DFT results

## ordered HgSe0.75S0.25(1 1 0) surface (P-4m2, no. 115)
r2SCAN meta-GGA results
surface energy: 0.15 J/m²

## As3Ca2PSi2(2 1 0) surface (C2, no. 5)
r2SCAN meta-GGA results
remark: perhaps lowered by a distortion
surface energy: 0.66 J/m²

## GdRuGa3 intermetallic (Pm-3m, no. 221), (1 1 1) facet
r2SCAN+rVV10 results
surface energy: 1.76 J/m²

## Ti2NbBi intermetallic (P4_2/mmc, no. 131), (2 1 2) facet
DFT-LDA results
surface energy: 1.71 J/m²

## cesium cadmium tin telluride (Cs2CdSnTe4) (I-42m, no. 121), (1 1 0) facet
r2SCAN meta-GGA results
surface energy: 0.16 J/m²

## hP12-B2W(10-12) surface (P6_3/mmc, no. 194)
r2SCAN meta-GGA results
surface energy: 2.44 J/m²

## barium zinc oxide (Ba2ZnO3) (C2/c, no. 15), (1 0 -1) facet
r2SCAN+rVV10 results
surface energy: 0.79 J/m²

## thallium zinc tin telluride (Tl2ZnSnTe4) (I-42m, no. 121), (3 1 0) facet
r2SCAN+rVV10 results
surface energy: 0.39 J/m²

## strontium niobium oxide (Sr2Nb2O7) (C2/m, no. 12), (1 1 1) facet
r2SCAN meta-GGA results
surface energy: 0.74 J/m²

## RhZn4 intermetallic (I4/m, no. 87), (2 3 1) facet
r2SCAN meta-GGA results
surface energy: 1.23 J/m²

## LN-type O3TiZn(10-14) surface
r2SCAN+U results
surface energy: 1.31 J/m²

## CdCu2S3SeSi(1 1 1) surface (Cm, no. 8)
r2SCAN+rVV10 results
surface energy: 0.65 J/m²

## strontium nickel tantalum oxide (Sr2NiTaO6) (I4/m, no. 87), (1 0 3) facet
r2SCAN meta-GGA results
surface energy: 1.22 J/m²

## AlNOZn(1 2 0) surface (Pmc2_1, no. 26)
r2SCAN meta-GGA results
surface energy: 1.92 J/m²

## hafnium germanide (Hf5Ge3) (I4/mcm, no. 140), (1 0 1) facet
r2SCAN meta-GGA results
surface energy: 1.75 J/m²

## hafnium niobium carbide (Hf5NbC6) (C2/m, no. 12), (1 0 -1) facet
r2SCAN meta-GGA results
surface energy: 1.77 J/m²

## palladium indium germanide (Pd4InGe) (Pnma, no. 62), (2 1 0) facet
r2SCAN meta-GGA results
surface energy: 1.22 J/m²

## OS2Y2(1 0 -2) surface (P2_1/c, no. 14)
r2SCAN meta-GGA results
surface energy: 0.79 J/m²

## AsHoO4(3 1 0) surface (I4_1/amd, no. 141)
r2SCAN+rVV10 results
surface energy: 1.11 J/m²

## Y5Au2 intermetallic (C2/c, no. 15), (1 1 -1) facet
r2SCAN meta-GGA results
surface energy: 1.16 J/m²

## SrAl4O7 (C2/c), (31-1) surface
r2SCAN+rVV10 results
surface energy: 1.46 J/m²

## zinc beryllium selenide (ZnBeSe2) (I-42d, no. 122), (1 1 0) facet
r2SCAN+rVV10 results
surface energy: 0.62 J/m²

## Na3Cu2FeO6 (C2/m), (11-2) surface
r2SCAN+U results
surface energy: 0.72 J/m²

## calcium bismuth nitride (Ca3BiN) (P6_3/mmc, no. 194), (10-10) facet
r2SCAN+rVV10 results
surface energy: 0.97 J/m²

## hafnium zirconium germanide (Hf2ZrGe2) (P4/mbm, no. 127), (1 0 0) facet
r2SCAN meta-GGA results
surface energy: 1.97 J/m²

## uranium nickel arsenide (UNiAs2) (P4/nmm, no. 129), (1 1 2) facet
r2SCAN meta-GGA results
surface energy: 1.21 J/m²

## cesium magnesium phosphide (CsMg4P3) (P4/mmm, no. 123), (0 0 1) facet
r2SCAN meta-GGA results
surface energy: 0.27 J/m²

## L10 GaTi(2 1 1) surface
r2SCAN meta-GGA results
surface energy: 1.79 J/m²

## Al7BN8(0 0 1) surface (Cm, no. 8)
r2SCAN meta-GGA results
surface energy: 2.00 J/m²

## Na4Sn2Bi5 intermetallic (P2/m, no. 10), (1 0 0) facet
r2SCAN+rVV10 results
surface energy: 0.38 J/m²

## HfCoAl2 intermetallic (Cmcm, no. 63), (1 1 2) facet, non-spin-polarized
r2SCAN meta-GGA results
surface energy: 2.08 J/m²

## As3SbTe6(2 0 -3) surface (P2_1/m, no. 11)
r2SCAN+D4 results
surface energy: 0.20 J/m²